Simulation summary

ScGa2Al3N6 (P3m1), neutral N vacancy (site 2 of 6), 36-atom cell | r2SCAN | net spin moment of the cell: 1 μB | largest spin moment on one atom: 0.099 μB
Y2Ag2TeS3 (Cm) | PBEsol | electron effective mass: 0.37 m_e
Sr2ZrAlO6 (Fm-3m), Sn-on-Zr substitution, 1 in 4 | OFR2 | density of states within about 0.4 eV of the Fermi level: 0.486 states/eV per atom
SrRhGa3 (I4mm) | r2SCAN | formation energy: -0.59 eV/atom
MoAl2(001) (Cmcm), 5.5 Å film | HISS | work function: 4.22 eV
Mn2V2Cr3Ru (Pmmm) | PBEsol (remark: doubtful: the cell and its end members may not have kept one structure) | energy of mixing from V4Cr3Ru and Mn4Cr3Ru in the Pmmm structure: -11.94 meV/atom
Ti2Se3 (P2_1/m), neutral Se vacancy (3-fold site), 30-atom cell, Se-rich | mBEEF (remark: doubtful: it includes the strain energy of another functional's geometry) | formation energy: 3.05 eV
Hf3ZrN4 (R3m) | r2SCAN | density of states within about 0.4 eV of the Fermi level: 0.315 states/eV per atom
Ba2SrV2O8 (R-3m) | PET-OMAD-S+D3(BJ) (machine-learned potential) | bulk modulus: 85 GPa
Fe2Al (I41/amd), (110) surface, 3.8 Å film | HSE06 (remark: doubtful: it includes the strain energy of another functional's geometry) | surface energy: 1.98 J/m2
V4InAlC2(11-20) (P-6m2), 5.9 Å film | r2SCAN | surface energy: 2.59 J/m2
LaGe (Pnma) | r2SCAN | density of states within about 0.4 eV of the Fermi level: 0.739 states/eV per atom
KRhSe2 (P-3m1) | HSE06 | lattice constant a: 3.816 Å | lattice constant c: 7.281 Å | density: 5.425 g/cm³ | mean distance to the nearest neighbour: 2.706 Å | shortest distance between two atoms: 2.517 Å
Hf3NiSi3 (C2/m), Fe-on-Ni substitution, 1 in 6 | r2SCAN | density of states within about 0.4 eV of the Fermi level: 0.426 states/eV per atom
BaRhO6I (P312) | r2SCAN | hole mass (harmonic mean over directions): 4.225 m_e
RbFeS2O8 (P-3), neutral O vacancy (2-fold site), 36-atom cell | r2SCAN (remark: not the ground state) | calculated widest gap near the Fermi level: 1.335 eV | calculated gap between filled and empty levels: 1.335 eV